- Ga5AlSb6 (C222): PET-MAD-S 1.6 (machine-learned potential) volume 29.0 Å³/atom
- InGaSe2 (P-3m1): PBE+D3(BJ) bulk elastic modulus 28 GPa
- trigonal ordered Na₀.₅Li₀.₅S (P3m1), +1% equibiaxial strain in (0001): DFT-PBE reciprocal of the direction-averaged inverse hole effective mass 1.452 m_0, total energy per atom referenced to zero strain 0.946 meV/atom, mean in-plane stress (negative in compression) 0.763 GPa
- tetragonal PbHfBa₂O₆ (P4/mmm): PW91 computed bandgap energy 0.33 eV
- tetragonal Pt₂Co₃Mn₅ (P4/mmm): rev-vdW-DF2 (remark: doubtful: it includes the strain energy of another functional's geometry) E_form -0.07 eV/atom
- rutile HfO₂, (001)-plane biaxial strain: +1.6%, cell clamped out of plane: GW (G0W0@PBE) computed bandgap energy 5.63 eV; vs experiment: unstrained HfO2 (phase not stated): band gap 5.68 eV
- tetragonal NbO₂ (I4₁/amd), -1.5% equibiaxial strain in (110): SCAN density of states within about 0.2 eV of the Fermi energy 0.229 states/eV per atom
- Bi₂Sb₂SeTe₅, 2D slab, uniaxially strained by +1.5% along a shortest lattice vector: RPBE computed bandgap energy 0.72 eV
- trigonal BiAgNF (P3m1): PBE+D3(BJ) E_form 0.09 eV/atom
- InAlN2 (P3m1), +1.5% biaxial strain in the (0001) plane, other dimensions held: r²SCAN+D3(BJ) frequency of the lowest Γ-point optical mode (negative values denote imaginary frequencies) 154.4 cm-1, average ε_∞ 5.661, orientationally averaged refractive index in the long-wavelength limit 2.379
- rhombohedral Al₂In₃NSb₄ (R3m): DFT-PBE density of states within about 0.2 eV of the Fermi energy 0.110 states/eV per atom
- tetragonal Ti₄CaSrBa₂O₁₂ (I4/mmm), (110)-plane biaxial strain: +2%, cell clamped out of plane: DFT (LDA) computed bandgap energy 1.74 eV
- monoclinic AlTlRb₆O₆ (Cm): DFT (LDA) (remark: doubtful: it includes the strain energy of another functional's geometry) E_form -1.73 eV/atom
- tetragonal CaBaOSe (P4/mmm), at 4.5 gigapascals: CHGNet 0.3.0 (machine-learned potential) volume 23.6 Å³/atom
- Sr2PtWO6 (I4/m): DFT-PBE mass density 7.723 g/cm^3, mean distance to the closest neighbouring atom 2.098 Å, lattice constant a 5.365 Å, unit-cell edge length c 9.715 Å, mean distance between the tungsten site and the 6 closest atoms 1.935 Å
- HfZrS4 (P21/c): DFT-PBEsol ΔE (vs. P4̄m2 phase) -99.82 meV/atom
- VSn4S9Se (P3m1): SevenNet-0 (machine-learned potential) (remark: doubtful: it includes the strain energy of another functional's geometry) E_form -0.41 eV/atom
- rhombohedral FeBiLaScO₆ (R3): SevenNet-l3i5+D3(BJ) (machine-learned potential) elastic stiffness c44 60.29 GPa, polycrystalline Poisson's ratio ν (Hill average) 0.176, polycrystalline longitudinal sound velocity 4.665 km s⁻¹, v_t (polycrystal) 2.926 km s⁻¹, Debye temperature derived from elastic moduli 409.1 K
- rhombohedral VNbTaZrC₄ (R3m), +3% equibiaxial strain in (0001): r²SCAN+D3(BJ)-ATM+SOC (remark: doubtful: it includes the strain energy of another functional's geometry) total energy per atom referenced to zero strain 24.55 meV/atom
- orthorhombic AlCuAgPt (Pmmm), +1% [010] uniaxial strain: optB88-vdW density of states within about 0.2 eV of the Fermi energy 0.367 states/eV per atom, average v_F 7.381 10⁵ m/s, total energy per atom referenced to zero strain 0.196 meV/atom, uniaxial stress (+ tensile, − compressive) 0.522 GPa
- orthorhombic Al₂InSbAs₂ (Imm2): WC (remark: doubtful: it includes the strain energy of another functional's geometry) E_form -0.25 eV/atom
- rhombohedral GaInPAs (R3m), +2.4% equibiaxial strain in (0001): DFT (r2SCAN) volume 25.2 Å³/atom
- WV3O8 (Pmmm), +2.25% shear strain between [010] and [001]: DFT-PBE net magnetic moment μ 0.35 μB per atom
- orthorhombic ordered Ge₀.₁₂₅Si₀.₈₇₅ (Pmm2), sheared by +4.5% between the [100] and [010] axes: AM05 frequency of the lowest Γ-point optical mode (negative values denote imaginary frequencies) 104.0 cm-1